AgZn2GaS4 in I-42m
functional: r2SCAN+rVV10
volume: 20 A^3/atom

AuPb3 in I-42m
functional: r2SCAN
modulus of rigidity: 12 GPa
Young's modulus: 33 GPa

rocksalt ytterbium telluride
functional: HSE06
lattice thermal conductivity (LTC) along the highest-LTC direction, HSE06-BTE, 300 K: 6.97 W/mK
HSE06 gain in phonon thermal conductivity at 300 K on removing isotope scattering: 1.31 %

CaAg10Al2 in Fmmm, (100) slab
functional: r2SCAN
surface formation energy: 1.0 J/m²

Sr2N in R-3m
functional: r2SCAN+rVV10
ħω_p,a: 3.13 eV
plasma energy along the b direction: 3.13 eV
plasma frequency along the c axis: 1.00 eV
free-carrier plasma frequency along the direction where it is highest: 3.13 eV

Al3O3(PO4) in R3m
functional: r2SCAN
calculated minimum direct band gap: 6.37 eV

ordered AgGaTe1.5Se0.5 in C2, (11-1) slab
functional: r2SCAN+rVV10
surface formation energy: 0.4 J/m²

PdSi64 in P-43m
functional: Boltzmann equation in r2SCAN
ratio of maximum to minimum directional lattice thermal conductivity at 300 K from the Boltzmann transport equation with the r2SCAN functional: 1.00
minimum principal component of κ_ph(300 K) from the BTE at the r²SCAN level: 7.67 W/mK
mean relative phonon linewidth at 300 K (r2SCAN): 1.8 %
κ_l,avg (300 K, phonon BTE, r2SCAN): 7.67 W/mK